Calculated properties

Task: estimate the HSE06 result for Sr4Al2Sb2Se3 (R-3m, rhombohedral).
Answer: calculated smallest valence-to-conduction band separation at the same k-point 1.68 eV and calculated band gap including spin-orbit coupling 1.09 eV

Q: What does r2SCAN+U give for the copper ruthenium oxide CuRu2O6 (P-1, triclinic)?
A: The V/N is 13 Å³/atom.